Computed values

Crystal	Symmetry	System	Functional	Remark	Result
orthorhombic NaAgTe	Cmme	-	r2SCAN	-	computed smallest direct gap 2.647 eV
trigonal BScN2	P-3m1	-	r2SCANh	-	computed smallest direct gap 1.056 eV
monoclinic C6H10Br2N2Pt	P2_1/c	pressure: 4 GPa	HSE06+D3	-	computed smallest direct gap 3.564 eV
monoclinic C5H4O3	P2_1/c	-	DD-PBE0	-	computed smallest direct gap 6.574 eV
rhombohedral potassium cyanide	R3m	pressure: 10 GPa	HSE06	-	computed smallest direct gap 7.331 eV; hole mass (harmonic mean over directions) 3.195 m_e
triclinic ZnCd4S4Se	P1	uniaxial [010] strain of -1.5%	sX-LDA	-	computed smallest direct gap 1.722 eV
PbSiP2	I-42d	-	HSE06	-	computed smallest direct gap 0.800 eV
Hf3TiS2Se6	P3m1	-	rev-vdW-DF2	doubtful: the gap is so narrow that the bands may be crossed or inverted	computed smallest direct gap 0.128 eV